Calculated properties

[PBE0-D3(BJ)/SMD//B3LYP-D4] reaction of the SiCN model cluster Si(CH2SiH3)(OH)2-NHSiH3 with OH⁻ and N(CH3)4⁺ in water that breaks the Si–N bond, explicit solvation by 3 extra waters, 1 molar etchant in preassociated form, associative channel (remark: this method missed its lab check; ωB97M-V's Si-N barriers are far below those from measured etch rates): ΔG‡ at 25 °C (maximum rise in G from the reactants or any prior minimum) = 71.2 kJ mol⁻¹, per-bond log10 TST rate (rate in s⁻¹) for 1 M preassociated etchant at T = 25 °C = 0.3
[r²SCAN-D4/SMD//B3LYP-D4] reaction in which water breaks the Si-H bond of aqueous SiH(OH)2-H, neat H₂O, associative path, 3 added explicit H₂O (remark: this method missed its lab check): ΔG‡ at 25 °C (maximum rise in G from the reactants or any prior minimum) = 77.4 kJ mol⁻¹, per-bond log10 TST rate (rate in s⁻¹) in water alone at T = 25 °C = -0.8
[r²SCAN-D4/SMD//B3LYP-D4] Ge-N bond breaking by aqueous HF etchant on surface-oxidized Ge nitride (surface cluster model GeF3-NH2), 3 added explicit waters, c(etchant) = 1 mol/L, associative path instead of the lowest path located (remark: this method missed its lab check): ΔG‡ at 25 °C (maximum rise in G from the reactants or any prior minimum) = 88.9 kJ mol⁻¹
[PBE0-D3(BJ)/SMD//B3LYP-D4] the aqueous cleavage of the Si-O bond of Si(CF3)(OH)2-OSiH3 (a cluster model of a low-k film or a silane's monolayer) by water, 3 further explicit waters, in pure water, associative path (remark: this method missed its lab check): ΔG‡ at 25 °C (maximum rise in G from the reactants or any prior minimum) = 46.3 kJ mol⁻¹, per-bond log10 TST rate (rate in s⁻¹) in water alone at T = 25 °C = 4.7
[LC-ωPBE-D3(BJ)/SMD//B3LYP-D4] the aqueous cleavage of the Si-N bond of Si(CH3)(OH)2-NHSiH3 (a cluster model of SiCN) by HF2⁻ with NH4⁺, 3 further explicit waters, etchant at 1 mol/L, its parts already together, associative path (remark: this method missed its lab check; ωB97M-V's Si-N barriers are far below those from measured etch rates): ΔG‡ at 25 °C (maximum rise in G from the reactants or any prior minimum) = 60.8 kJ mol⁻¹, per-bond log10 TST rate (rate in s⁻¹) for 1 M preassociated etchant at T = 25 °C = 2.1
[ωB97M-V/SMD//B3LYP-D4] water-mediated, AcOH-assisted scission of the Si–N bond in Si(NHSiH3)2(OH)–NHSiH3 (silicon nitride cluster model) in aqueous solution, 3 extra explicit H2O, [etchant] = 1 M, associative pathway (remark: this method missed its lab check; ωB97M-V's Si-N barriers are far below those from measured etch rates): ΔG‡ at 25 °C (maximum rise in G from the reactants or any prior minimum) = 60.0 kJ mol⁻¹, log10 of the Eyring rate constant per bond (s⁻¹) at 25 °C and 1 M etchant = 2.3, base-10 logarithm of the second-order rate constant per bond in L/(mol·s) from the Eyring equation at 25 °C and infinite dilution = 2.3
[r²SCAN-D4/SMD//B3LYP-D4] water attack on the B-N bond of the boron nitride model cluster B(NH2)(OH)-NHB(NH2)2, facilitated by H3PO4, in aqueous solution, 3 added explicit waters, c(etchant) = 1 mol/L, associative path instead of the lowest path located (remark: this method missed its lab check): ΔG‡ at 25 °C (maximum rise in G from the reactants or any prior minimum) = 35.4 kJ mol⁻¹
[DLPNO-CCSD(T)/CBS//B3LYP-D4 plus ωB97M-V/SMD solvation] wet-etch step in which aqueous F⁻ with NH4⁺ cleaves the Si-Si bond of SiH2(OH)-SiH3 (cluster model of Si), explicit solvation by 3 extra waters, 1 molar etchant in preassociated form, associative channel (remark: this method missed its lab check): ΔG‡ at 25 °C (maximum rise in G from the reactants or any prior minimum) = 64.8 kJ mol⁻¹, per-bond log10 TST rate (rate in s⁻¹) for 1 M preassociated etchant at T = 25 °C = 1.4
[ωB97M-V/C-PCM//B3LYP-D4] the aqueous oxidation of the Si-Si bond of SiH(OSiH3)(SiH3)-SiH3 (a cluster model of silicon's native oxide) by H2O2 with NH3, 3 further explicit waters, etchant at 1 mol/L, its parts already together, multistep oxidation (remark: this method missed its lab check): ΔG‡ at 25 °C (maximum rise in G from the reactants or any prior minimum) = 55.9 kJ mol⁻¹, per-bond log10 TST rate (rate in s⁻¹) for 1 M preassociated etchant at T = 25 °C = 3.0
[LC-ωPBE-D3(BJ)/SMD//B3LYP-D4] SiH(OH)-Si bond along an edge of a ten-atom silicon cage with H caps, as on Si(100), under aqueous H2O2/F⁻ oxidation, stepwise oxidation mechanism, with 3 additional explicit waters, etchant as a preformed complex at 1 M (remark: this method missed its lab check): ΔG‡ at 25 °C (maximum rise in G from the reactants or any prior minimum) = 79.2 kJ mol⁻¹, per-bond log10 TST rate (rate in s⁻¹) for 1 M preassociated etchant at T = 25 °C = -1.1
[ωB97M-V/C-PCM//B3LYP-D4] reaction of NH3 with Ti(OH)3–OTi(OH)3 (model compound for TiO2) that cleaves the Ti–O linkage in aqueous solution, 3 additional explicit water molecules, 1 M etchant, pathway in which the metal first binds the incoming group (remark: this method missed its lab check; B3LYP-D4 and ωB97M-V disagree, so the saddle may be misplaced; the metal has fewer neighbors than in many solids, so may react far more easily than its film; the metal may hold too few waters; ωB97M-V's barriers on metals are below measured ones; forms with a further bridge, which can be much lower, were left out): ΔG‡ at 25 °C (maximum rise in G from the reactants or any prior minimum) = 41.1 kJ mol⁻¹, log10 of the Eyring rate constant per bond (s⁻¹) at 25 °C and 1 M etchant = 5.6
[ωB97M-V/SMD//B3LYP-D4] Si–O cleavage reaction SiF3–OAl(OH)2(H2O) + F⁻ in water (aluminum silicate cluster model), 3 extra explicit H2O, [etchant] = 1 M, associative pathway (remark: this method missed its lab check; the metal has fewer neighbors than in many solids, so may react far more easily than its film; the metal may hold too few waters; forms with a further bridge, which can be much lower, were left out): ΔG‡ at 25 °C (maximum rise in G from the reactants or any prior minimum) = 30.5 kJ mol⁻¹, log10 of the Eyring rate constant per bond (s⁻¹) at 25 °C and 1 M etchant = 7.4